First-principles data

Q: What does HSE06 give for Ta$_{2}$Mo$_{3}$Ni (space group R$\bar{3}$m, #166)?
A: The average DOS within approximately ±0.4 eV of the Fermi level is 0.885 states/eV per atom.

Task: estimate the GAM result for Sc$_{6}$N$_{3}$SO$_{2}$ (space group C2/m, #12).
Answer: average DOS within approximately ±0.4 eV of the Fermi level 0.305 states/eV per atom and energy of mixing ΔE$_{mix}$ (reference states: Sc$_{2}$NO and Sc$_{2}$NS, both in space group R$\bar{3}$m) 63.88 meV per atom